DFT results

Compound & Space group & System & Functional & Remark & Result \\
\hline
Sc$_{2}$GeTe & R3m & - & HSEsol & doubtful: it includes the strain energy of another functional's geometry & energy relative to the P63/mmc structure 100.5 meV/atom \\
Cu$_{2}$InCoSe$_{4}$ & I-42m & - & PET-OMat-S (machine-learned potential) & - & elastic constant C44 29.27 GPa; Poisson's ratio (Hill average) 0.356; longitudinal speed of sound in a polycrystal 4.145 km/s; transverse speed of sound in a polycrystal 1.958 km/s; elastic Debye temperature 230.6 K \\
Cu$_{2}$CdGeTe$_{4}$ & I-42m & - & DFT-r2SCAN & - & volume 28.7 Å³ per atom \\
Ir$_{2}$In$_{2}$B & Immm & at 3 GPa & r²SCAN+SOC & - & density of states within about 0.2 eV of the Fermi level 0.304 states/eV per atom \\
TiCuGa$_{2}$ & P4/mmm & - & PET-OMAD-S (machine-learned potential) & - & shear modulus (Hill average) 56.19 GPa; Young's modulus (Hill average) 144.7 GPa; elastic constant C11 174.5 GPa; elastic constant C12 83.09 GPa; elastic constant C13 79.24 GPa; elastic constant C33 188.3 GPa \\
W$_{2}$PtRu & Amm2 & - & DFT-HSE06 & - & calculated band gap 0.00 eV \\
ScZrSnN & P63mc & - & MACE-MPA-0 (machine-learned potential) & - & shear modulus (Hill average) 76.14 GPa; Young's modulus (Hill average) 192.3 GPa; elastic constant C11 237.5 GPa; elastic constant C12 94.55 GPa; elastic constant C13 81.66 GPa; elastic constant C33 225.8 GPa \\
In$_{2}$BC$_{2}$ & I4/mmm & - & PET-OMat-S (machine-learned potential) & - & elastic constant C44 34.75 GPa; Poisson's ratio (Hill average) 0.269; longitudinal speed of sound in a polycrystal 4.946 km/s; transverse speed of sound in a polycrystal 2.779 km/s; elastic Debye temperature 383.0 K \\
HfSn$_{3}$S$_{7}$Se & P3m1 & - & rVV10 & - & bulk modulus 37 GPa \\
Ti$_{2}$PtPd$_{3}$ & Pmm2 & - & DFT-PBEsol & - & volume 14.8 Å³ per atom \\
CuGa3As2Te2 & P-4m2 & +1% biaxial strain in the (110) plane, other dimensions held & DFT (LDA) & - & energy relative to the unstrained cell 1.990 meV/atom; mean in-plane stress, positive in tension 1.361 GPa \\
SrCaNI & P-6m2 & - & HSEsol & - & calculated band gap 2.96 eV \\
MgPbHg2S4 & Cm & - & DFT-r2SCAN & - & energy of formation -0.62 eV per atom \\
Na$_{2}$ZnSnSe$_{3}$S & Cm & - & DFT-PBEsol & - & volume 27.2 Å³ per atom \\
PbMoF$_{6}$ & R-3m & on the lattice of BaMoF6 & DFT-r2SCAN & doubtful: the run may have ended in a false, metastable or unconverged electronic or spin state; without LO-TO splitting & top optical phonon 577 cm⁻¹ \\
BiAlO$_{3}$ & R-3c & - & PBEsol+U & - & calculated band gap 2.48 eV \\
Pb$_{2}$TiSiO$_{6}$ & P4/mmm & - & MACE-MPA-0 (machine-learned potential) & - & volume 11.7 Å³ per atom \\
Co$_{5}$Ni & P4/mmm & - & PET-OMat-S (machine-learned potential) & - & lowest optical phonon at the zone centre (negative if imaginary) 112.0 cm⁻¹ \\
Y$_{4}$RuZn$_{3}$ & P4/mmm & - & DFT-HSE06 & - & density of states within about 0.2 eV of the Fermi level 0.592 states/eV per atom \\
NbAgCo$_{4}$ & F-43m & on the lattice of NbAgCu4 & DFT-HSE06 & - & calculated band gap 0.00 eV \\
HfAuAl & F-43m & -0.5% biaxial strain in the (001) plane & SCAN & - & volume 19.8 Å³ per atom \\
ScZrIr$_{2}$ & Cmmm & - & DFT-PBEsol & - & calculated band gap 0.00 eV \\
Cs$_{2}$PdClBr$_{3}$ & Amm2 & - & DFT-PBEsol & doubtful & mean electron mass 1.07 electron masses \\
AlGaSb$_{2}$O$_{8}$ & P2 & -1% biaxial strain in the (001) plane & DFT-r2SCAN & - & volume 10.1 Å³ per atom \\